Ti7WCu8 (space group Amm2, #38), neutral Ti monovacancy (V_{Ti}) (site 5 of 5), 32-atom cell, from the pure elements / GGA-PBEsol / energy of formation: 2.73 eV
Mg15Sb (space group P-6m2, #187), neutral antisite Sb on the Mg sublattice (Sb_{Mg}) (site 2 of 5), 48-atom cell, Sb-rich / HSE (remark: doubtful: it includes the strain energy of another functional's geometry) / energy of formation: -0.47 eV